According to r²SCAN, Ru2Al3 (I4/mmm, #139) (Os2Al3-type structure, in shear on (001) along [010], other stresses relaxed) has a shear stress based on instantaneous area at a shear strain γ of 1.4% of 1.75 GPa, a shear stress based on instantaneous area at a shear strain γ of 3.5% of 4.37 GPa, a shear stress based on instantaneous area at a shear strain γ of 7% of 8.61 GPa, a shear stress based on instantaneous area at a shear strain γ of 10.5% of 12.4 GPa, a shear stress based on instantaneous area at a shear strain γ of 14% of 15.5 GPa and a shear stress based on instantaneous area at a shear strain γ of 17.5% of 17.1 GPa.
At the GGA-PBEsol level, Al3Sc (Pm-3m, #221) (L12 structure, in shear on (110) along [1-10], other stresses relaxed) shows a shear stress based on instantaneous area at a shear strain γ of 18.6% of 9.59 GPa and a shear stress based on instantaneous area at a shear strain γ of 21% of 9.28 GPa.
According to GGA-PBEsol, MgAl2O4 (Fd-3m, #227) (spinel structure, in shear on (111) along [1-10], other stresses relaxed) (remark: past the first instability in r2SCAN) has a shear stress based on instantaneous area at a shear strain γ of 45.5% of 16.9 GPa.
According to r²SCAN, CuBe (Pm-3m, #221) (in shear on (110) along [001], other stresses relaxed) has a shear stress based on instantaneous area at a shear strain γ of 1.4% of 1.95 GPa, a shear stress based on instantaneous area at a shear strain γ of 3.5% of 4.81 GPa, a shear stress based on instantaneous area at a shear strain γ of 7% of 9.22 GPa and a shear stress based on instantaneous area at a shear strain γ of 10.5% of 12.8 GPa.
According to GGA-PBEsol, Cu3Sn (Pmmn, #59) (D0a structure, axes b < c < a, in shear on (001) along [010], other stresses relaxed) has a shear stress based on instantaneous area at a shear strain γ of 1.4% of 0.81 GPa, a shear stress based on instantaneous area at a shear strain γ of 3.5% of 1.96 GPa, a shear stress based on instantaneous area at a shear strain γ of 7% of 3.73 GPa, a shear stress based on instantaneous area at a shear strain γ of 10.5% of 5.19 GPa, a shear stress based on instantaneous area at a shear strain γ of 12.2% of 5.59 GPa and a shear stress based on instantaneous area at a shear strain γ of 14% of 5.44 GPa.
At the GGA-PBEsol level, ordered Sn-for-Ge substitution (1 per 16 Ge sites) in Ge (Fd-3m, #227) (neutral Ge15Sn cell of symmetry F-43m, in shear on (111) along [11-2], other stresses relaxed) shows a shear stress based on instantaneous area at a shear strain γ of 1.4% of 0.50 GPa, a shear stress based on instantaneous area at a shear strain γ of 3.5% of 1.22 GPa, a shear stress based on instantaneous area at a shear strain γ of 7% of 2.28 GPa, a shear stress based on instantaneous area at a shear strain γ of 10.5% of 3.12 GPa, a shear stress based on instantaneous area at a shear strain γ of 14% of 3.72 GPa and a shear stress based on instantaneous area at a shear strain γ of 17.5% of 4.14 GPa.
At the GGA-PBEsol level, Ni2Al3 (P-3m1, #164) (D513 structure, in shear on (11-20) along [0001], other stresses relaxed) (remark: the indices depend on the axes' setting, which may be turned 180° about c from the usual one) shows a shear stress based on instantaneous area at a shear strain γ of 18.4% of 13.2 GPa, a shear stress based on instantaneous area at a shear strain γ of 19.3% of 13.3 GPa, a shear stress based on instantaneous area at a shear strain γ of 19.7% of 13.3 GPa, a shear stress based on instantaneous area at a shear strain γ of 20.4% of 13.0 GPa and a shear stress based on instantaneous area at a shear strain γ of 21% of 12.5 GPa.
According to optB88-vdW, ZrS2 (P-3m1, #164) (1T polytype, in shear on (0001) along [-1100], other stresses relaxed) (remark: the indices depend on the axes' setting, which may be turned 180° about c from the usual one) has a shear stress based on instantaneous area at a shear strain γ of 17.5% of 0.76 GPa.
At the GGA-PBEsol level, Zr (P6_3/mmc, #194) (in shear on (10-10) along [-12-10], other stresses relaxed) shows a shear stress based on instantaneous area at a shear strain γ of 1.4% of 0.51 GPa, a shear stress based on instantaneous area at a shear strain γ of 3.5% of 1.24 GPa, a shear stress based on instantaneous area at a shear strain γ of 5.2% of 1.73 GPa, a shear stress based on instantaneous area at a shear strain γ of 6.1% of 1.87 GPa, a shear stress based on instantaneous area at a shear strain γ of 7% of 1.92 GPa and a shear stress based on instantaneous area at a shear strain γ of 7.4% of 1.89 GPa.
At the GGA-PBEsol level, GaSb (F-43m, #216) (in shear on (001) along [100], other stresses relaxed) shows a shear stress based on instantaneous area at a shear strain γ of 21% of 6.05 GPa, a shear stress based on instantaneous area at a shear strain γ of 22.6% of 6.11 GPa, a shear stress based on instantaneous area at a shear strain γ of 24.5% of 6.03 GPa and a shear stress based on instantaneous area at a shear strain γ of 28% of 5.29 GPa.
According to r²SCAN, HfSi2 (Cmcm, #63) (C49 structure, axes c < a < b, in shear on (010) along [001], other stresses relaxed) has a shear stress based on instantaneous area at a shear strain γ of 19.2% of 15.3 GPa and a shear stress based on instantaneous area at a shear strain γ of 21% of 14.5 GPa.
According to GGA-PBEsol, BeO (P6_3mc, #186) (wurtzite structure, in shear on (10-10) along [-12-10], other stresses relaxed) has a shear stress based on instantaneous area at a shear strain γ of 1.4% of 2.16 GPa, a shear stress based on instantaneous area at a shear strain γ of 3.5% of 5.37 GPa, a shear stress based on instantaneous area at a shear strain γ of 7% of 10.5 GPa, a shear stress based on instantaneous area at a shear strain γ of 10.5% of 15.1 GPa, a shear stress based on instantaneous area at a shear strain γ of 14% of 19.1 GPa and a shear stress based on instantaneous area at a shear strain γ of 17.5% of 22.3 GPa.
At the GGA-PBEsol level, VSi2 (P6_222, #180) (C40 structure, in shear on (0001) along [-12-10], other stresses relaxed) shows a shear stress based on instantaneous area at a shear strain γ of 19.2% of 22.9 GPa, a shear stress based on instantaneous area at a shear strain γ of 20% of 22.9 GPa, a shear stress based on instantaneous area at a shear strain γ of 21% of 22.8 GPa and a shear stress based on instantaneous area at a shear strain γ of 24.5% of 9.19 GPa.
According to r²SCAN, Si (P6_3/mmc, #194) (hexagonal-diamond structure, in shear on (0001) along [2-1-10], other stresses relaxed) has a shear stress based on instantaneous area at a shear strain γ of 21% of 9.62 GPa, a shear stress based on instantaneous area at a shear strain γ of 24.5% of 10.0 GPa, a shear stress based on instantaneous area at a shear strain γ of 28% of 9.98 GPa and a shear stress based on instantaneous area at a shear strain γ of 31.5% of 9.30 GPa.
According to GGA-PBEsol, TiAl (P4/mmm, #123) (L10 structure, in shear on (110) along [1-10], other stresses relaxed) has a shear stress based on instantaneous area at a shear strain γ of 21% of 7.02 GPa, a shear stress based on instantaneous area at a shear strain γ of 22.4% of 7.09 GPa, a shear stress based on instantaneous area at a shear strain γ of 24.5% of 6.94 GPa and a shear stress based on instantaneous area at a shear strain γ of 28% of 5.30 GPa.
At the rev-vdW-DF2 level, WS2 (P6_3/mmc, #194) (2H polytype, in shear on (0001) along [1-100], other stresses relaxed) shows a shear stress based on instantaneous area at a shear strain γ of 1.4% of 0.23 GPa, a shear stress based on instantaneous area at a shear strain γ of 2.4% of 0.38 GPa, a shear stress based on instantaneous area at a shear strain γ of 3% of 0.44 GPa, a shear stress based on instantaneous area at a shear strain γ of 3.5% of 0.51 GPa, a shear stress based on instantaneous area at a shear strain γ of 4.4% of 0.57 GPa and a shear stress based on instantaneous area at a shear strain γ of 5.2% of 0.59 GPa.
According to r²SCAN, an ordered alloy with Cd on 1 of 8 Ga sites in GaAs (F-43m) (neutral Ga7CdAs8 cell of symmetry F-43m, in shear on (111) along [11-2], other stresses relaxed) has a shear stress based on instantaneous area at a shear strain γ of 42% of 5.43 GPa and a shear stress based on instantaneous area at a shear strain γ of 45.5% of 5.27 GPa.
At the RPBE level, ZnSe (F-43m, #216) (in shear on (111) along [11-2], other stresses relaxed) shows a shear stress based on instantaneous area at a shear strain γ of 42% of 4.21 GPa, a shear stress based on instantaneous area at a shear strain γ of 45.5% of 4.36 GPa, a shear stress based on instantaneous area at a shear strain γ of 49% of 4.50 GPa and a shear stress based on instantaneous area at a shear strain γ of 52.5% of 4.45 GPa.
According to RPBE, SiC (F-43m, #216) (in shear on (110) along [001], other stresses relaxed) has a shear stress based on instantaneous area at a shear strain γ of 21% of 45.0 GPa, a shear stress based on instantaneous area at a shear strain γ of 24.5% of 49.1 GPa, a shear stress based on instantaneous area at a shear strain γ of 25.4% of 49.0 GPa, a shear stress based on instantaneous area at a shear strain γ of 26.2% of 49.2 GPa, a shear stress based on instantaneous area at a shear strain γ of 26.7% of 48.5 GPa and a shear stress based on instantaneous area at a shear strain γ of 27.1% of 48.1 GPa.
According to GGA-PBEsol, TiO2 (I41/amd) (anatase structure, in shear on (010) along [100], other stresses relaxed) (remark: past the first instability in r2SCAN) has a shear stress based on instantaneous area at a shear strain γ of 17.5% of 10.7 GPa, a shear stress based on instantaneous area at a shear strain γ of 21% of 12.8 GPa, a shear stress based on instantaneous area at a shear strain γ of 24.5% of 14.7 GPa, a shear stress based on instantaneous area at a shear strain γ of 28% of 16.5 GPa, a shear stress based on instantaneous area at a shear strain γ of 31.5% of 18.0 GPa and a shear stress based on instantaneous area at a shear strain γ of 35% of 19.2 GPa.
According to GGA-PBEsol, PtAl2 (Fm-3m, #225) (fluorite-type structure, in shear on (110) along [1-10], other stresses relaxed) (remark: past the first instability in r2SCAN) has a shear stress based on instantaneous area at a shear strain γ of 35% of 14.4 GPa, a shear stress based on instantaneous area at a shear strain γ of 38.5% of 16.6 GPa, a shear stress based on instantaneous area at a shear strain γ of 42% of 18.5 GPa and a shear stress based on instantaneous area at a shear strain γ of 42.9% of 19.1 GPa.
At the r²SCAN level, NbN (Fm-3m) (under a constant hydrostatic tension of 2 GPa, in shear on (110) along [1-10], other stresses relaxed, stress and strain counted from the hydrostatic state) (remark: in r2SCAN the structure is unstable, or nearly so, even before it's strained) shows a shear stress based on instantaneous area at a shear strain γ of 21% of 23.9 GPa.
According to r²SCAN, Ni3Sn4 (C2/m, #12) (Ni3Sn4-type structure, axes b < c < a, β = 105°, in shear on (010) along [001], other stresses relaxed) has a shear stress based on instantaneous area at a shear strain γ of 1.4% of 0.84 GPa, a shear stress based on instantaneous area at a shear strain γ of 3.5% of 2.07 GPa, a shear stress based on instantaneous area at a shear strain γ of 7% of 4.00 GPa, a shear stress based on instantaneous area at a shear strain γ of 10.5% of 5.73 GPa, a shear stress based on instantaneous area at a shear strain γ of 14% of 7.09 GPa and a shear stress based on instantaneous area at a shear strain γ of 17.5% of 7.91 GPa.
At the RPBE level, Ru (P6_3/mmc, #194) (in shear on (11-20) along [0001], other stresses relaxed) (remark: past the first instability in r2SCAN) shows a shear stress based on instantaneous area at a shear strain γ of 14% of 18.4 GPa, a shear stress based on instantaneous area at a shear strain γ of 17.5% of 19.1 GPa, a shear stress based on instantaneous area at a shear strain γ of 19.2% of 18.6 GPa and a shear stress based on instantaneous area at a shear strain γ of 21% of 17.3 GPa.
At the r²SCAN level, NbSi2 (P6_222, #180) (C40 structure, in shear on (0001) along [-12-10], other stresses relaxed) shows a shear stress based on instantaneous area at a shear strain γ of 1.4% of 2.04 GPa, a shear stress based on instantaneous area at a shear strain γ of 3.5% of 5.07 GPa, a shear stress based on instantaneous area at a shear strain γ of 7% of 9.98 GPa, a shear stress based on instantaneous area at a shear strain γ of 10.5% of 14.6 GPa, a shear stress based on instantaneous area at a shear strain γ of 14% of 18.6 GPa and a shear stress based on instantaneous area at a shear strain γ of 17.5% of 21.5 GPa.
At the RPBE level, BP (F-43m, #216) (in shear on (111) along [11-2], other stresses relaxed) (remark: past the peak, where the crystal may have given way) shows a shear stress based on instantaneous area at a shear strain γ of 47.2% of 25.1 GPa.
At the GGA-PBEsol level, BN (P6_3mc, #186) (wurtzite structure, in shear on (10-10) along [-12-10], other stresses relaxed) shows a shear stress based on instantaneous area at a shear strain γ of 21% of 69.5 GPa, a shear stress based on instantaneous area at a shear strain γ of 24.5% of 74.9 GPa, a shear stress based on instantaneous area at a shear strain γ of 26.2% of 75.1 GPa and a shear stress based on instantaneous area at a shear strain γ of 27.1% of 74.4 GPa.
According to r²SCAN, RuSi (Pm-3m, #221) (in shear on (123) along [-1-11], other stresses relaxed) has a shear stress based on instantaneous area at a shear strain γ of 1.4% of 1.79 GPa, a shear stress based on instantaneous area at a shear strain γ of 3.5% of 4.70 GPa, a shear stress based on instantaneous area at a shear strain γ of 7% of 9.97 GPa, a shear stress based on instantaneous area at a shear strain γ of 10.5% of 14.7 GPa and a shear stress based on instantaneous area at a shear strain γ of 14% of 17.5 GPa.
At the r²SCAN level, TiSi2 (Cmcm, #63) (C49 structure, axes a < c < b, in shear on (001) along [100], other stresses relaxed) (remark: past the first instability in r2SCAN) shows a shear stress based on instantaneous area at a shear strain γ of 17.5% of 18.2 GPa, a shear stress based on instantaneous area at a shear strain γ of 21% of 18.4 GPa, a shear stress based on instantaneous area at a shear strain γ of 24.5% of 18.1 GPa and a shear stress based on instantaneous area at a shear strain γ of 28% of 17.3 GPa.
According to GGA-PBEsol, CoAl (Pm-3m, #221) (in shear on (123) along [11-1], other stresses relaxed) has a shear stress based on instantaneous area at a shear strain γ of 21% of 16.9 GPa, a shear stress based on instantaneous area at a shear strain γ of 24.5% of 17.2 GPa, a shear stress based on instantaneous area at a shear strain γ of 28% of 17.1 GPa and a shear stress based on instantaneous area at a shear strain γ of 31.5% of 16.1 GPa.
At the RPBE level, Si3N4 (P31c) (α-Si3N4-type structure, in shear on (0001) along [-12-10], other stresses relaxed) (remark: the indices depend on the axes' setting, which may be turned 180° about c from the usual one) shows a shear stress based on instantaneous area at a shear strain γ of 21% of 24.3 GPa, a shear stress based on instantaneous area at a shear strain γ of 24.5% of 27.7 GPa, a shear stress based on instantaneous area at a shear strain γ of 28% of 30.9 GPa, a shear stress based on instantaneous area at a shear strain γ of 29.8% of 32.0 GPa and a shear stress based on instantaneous area at a shear strain γ of 31.5% of 32.7 GPa.
According to GGA-PBEsol, TaAl3 (I4/mmm, #139) (D022 structure, under a constant hydrostatic tension of 2 GPa, in shear on (001) along [010], other stresses relaxed, stress and strain counted from the hydrostatic state) has a shear stress based on instantaneous area at a shear strain γ of 1.4% of 1.47 GPa, a shear stress based on instantaneous area at a shear strain γ of 3.5% of 3.62 GPa, a shear stress based on instantaneous area at a shear strain γ of 7% of 7.02 GPa, a shear stress based on instantaneous area at a shear strain γ of 10.5% of 10.0 GPa, a shear stress based on instantaneous area at a shear strain γ of 14% of 12.5 GPa and a shear stress based on instantaneous area at a shear strain γ of 17.5% of 14.3 GPa.